Simulation summary

- As1 Ho1 S1 (Pnma): DFT (r2SCAN) lattice vibrational free energy at 50 K 31 meV per atom, lattice vibrational free energy at 100 K 28 meV per atom, lattice vibrational free energy at 200 K 9 meV per atom, lattice vibrational free energy at 298 K -20 meV per atom, lattice vibrational free energy at 600 K -152 meV per atom, lattice vibrational free energy at 1000 K -387 meV per atom